Computed values

Calculations on surface-bound CH3O on the mixed Si/Ti-terminated (0001) plane of Ti5Si3 (1.44 nm² cell) with optB88-vdW//rev-vdW-DF2 (remark: not checked against measurements) yield an integral formation energy per adsorbate at 6.9 nm⁻² coverage, vs. CH4(g), H2O(g) and H2(g) of -0.63 eV, an integral formation energy per adsorbate at 8.3 nm⁻² coverage, vs. CH4(g), H2O(g) and H2(g) of -0.49 eV and an integral formation energy per adsorbate at 9.0 nm⁻² coverage, vs. CH4(g), H2O(g) and H2(g) of -0.33 eV.
With RPBE//rev-vdW-DF2, we obtain for NH/Ir(100) (1.19 nm² cell) (remark: the surface itself rearranges; at best metastable in rev-vdW-DF2; a forced packing, past saturation) a mean reaction energy per adsorbate for forming the adlayer from NH3(g) and H2(g), at 14.3 nm⁻² of 1.16 eV.